Computed values

Calculations on NaAlI₄ in I4̄, No. 82 with rVV10 (remark: doubtful: it includes the strain energy of another functional's geometry) yield a ΔHf of -1.19 eV atom⁻¹.

With r2SCAN, we obtain for TiAg2 in Cmcm (remark: not the ground state) a ΔHf of 0.03 eV atom⁻¹.

With r2SCAN, we obtain for ordered Sn₀.₅Ge₀.₂₅Si₀.₂₅ in P6̄m2, No. 187 a ΔHf of 0.09 eV atom⁻¹.

Calculations on ZrTiPt₂Cu₂In₂ in P4̄m2, No. 115 with LDA (remark: doubtful: it includes the strain energy of another functional's geometry) yield a ΔHf of -0.54 eV atom⁻¹.

With HSE06, we obtain for HfCuCd in P4/nmm a ΔHf of 0.18 eV atom⁻¹.

With PBEsol, we obtain for V₂Co₃Al in P4/mmm, No. 123 a ΔHf of -0.29 eV atom⁻¹.

With HSE06, we obtain for Ti4IrAu in P4/mmm a ΔHf of -0.61 eV atom⁻¹.

Calculations on Fe5Ir in C2/m with optB86b-vdW (remark: doubtful: it includes the strain energy of another functional's geometry) yield a ΔHf of 0.00 eV atom⁻¹.

With PET-OMAD-S (machine-learned potential), we obtain for Pd₃Mg₂In in P3̄m1, No. 164 a ΔHf of -0.68 eV atom⁻¹.

Calculations on Cd₂ZnTe₃ in Cmc2₁, No. 36 with PBEsol yield a ΔHf of -0.37 eV atom⁻¹.

Calculations on Ba4Ca4Ga3Sn in P1 with PET-OMAD-S (machine-learned potential) yield a ΔHf of -0.33 eV atom⁻¹.

Calculations on Rh₅Au₄ in I4/mmm, No. 139 with PET-OMat-S (machine-learned potential) yield a ΔHf of 0.18 eV atom⁻¹.

Calculations on Ag₂HgGeTe₄ in I4̄2m, No. 121 with HSE06 yield a ΔHf of -0.19 eV atom⁻¹.

With LDA, we obtain for Cu₂InGaSe₄ in I4̄2m, No. 121 a ΔHf of -0.43 eV atom⁻¹.

Calculations on Ca₂MgO₃ in Immm, No. 71 with MACE-MPA-0 (machine-learned potential) yield a ΔHf of -2.92 eV atom⁻¹.

With PBEsol, we obtain for CoCN₂ in P6₃/mmc, No. 194 a ΔHf of 0.21 eV atom⁻¹.

Calculations on VPd₂Ni₂ in C2/m, No. 12 with PET-OMat-S (machine-learned potential) yield a ΔHf of -0.16 eV atom⁻¹.

Calculations on TiMnPt₂ in I4/mmm, No. 139 with r2SCAN yield a ΔHf of -0.88 eV atom⁻¹.

With RPA@r²SCAN, we obtain for Li₂TlPO₄ in I4̄2m, No. 121 a ΔHf of -2.16 eV atom⁻¹.

Calculations on ordered AlP₀.₇₅As₀.₂₅ in R3m, No. 160 with WC (remark: doubtful: it includes the strain energy of another functional's geometry) yield a ΔHf of -0.56 eV atom⁻¹.

With HSE06, we obtain for HgBe₅S₃Se₃ in P3m1, No. 156 a ΔHf of -0.84 eV atom⁻¹.

With PBEsol, we obtain for RbLuO2 in P63/mmc a ΔHf of -2.78 eV atom⁻¹.

With r²SCAN+SOC, we obtain for Cs₃LaLu₂S₆ in Cm, No. 8 (remark: doubtful: it includes the strain energy of another functional's geometry) a ΔHf of -2.11 eV atom⁻¹.

With rVV10, we obtain for In₆S₂Se₂Te₅ in C2/m, No. 12 a ΔHf of -0.35 eV atom⁻¹.